DFT results

DFT-PBE run on LaRhPb3 in I4mm finished: electronic density of states near the Fermi level (within about 0.2 eV) = 0.374 states/eV per atom
non-SCC DFTB (tight binding) run on α-cristobalite silicon dioxide in P4_12_12 finished: total energy with respect to the C2221 structure = -4.64 meV/atom
HSE06@PBE run on Li5SbO5 in C2/m, uniaxial strain ∥ [001]: -3% finished: calculated band-gap energy = 4.79 eV
DFT (LDA) run on KAlF4 in I-4m2 finished: direction-averaged hole mass mh (harmonic mean) = 3.151 m_e, polycrystalline shear modulus in the Voigt-Reuss-Hill approximation = 18.25 GPa, polycrystalline Young's modulus (Hill) = 46.91 GPa, single-crystal elastic constant C11 = 72.20 GPa, single-crystal elastic constant C12 = 20.39 GPa
DFT-PBE run on Li2PdGa in F-43m (remark: without LO-TO splitting) finished: highest-frequency Γ mode without LO–TO splitting = 405 cm^-1
SevenNet-l3i5 (machine-learned potential) run on ordered GaP0.75As0.25 in P-4m2, (001) biaxial strain, ε = -2.4% finished: cell volume per atom = 20.9 A^3/atom
PET-OMAD-S (machine-learned potential) run on PdPtSbAs in P3m1 finished: polycrystalline shear modulus in the Voigt-Reuss-Hill approximation = 17.82 GPa, polycrystalline Young's modulus (Hill) = 51.07 GPa, single-crystal elastic constant C11 = 148.8 GPa, single-crystal elastic constant C12 = 109.1 GPa, single-crystal elastic constant C13 = 110.8 GPa, single-crystal elastic constant C33 = 199.7 GPa
DFT-PBEsol run on dicopper oxide (Cu2O) in Pn-3m, +2.4% biaxial (110) strain at constant perpendicular cell length finished: wavenumber of the lowest-lying optical phonon at the Brillouin zone centre (negative if imaginary) = 69.27 cm^-1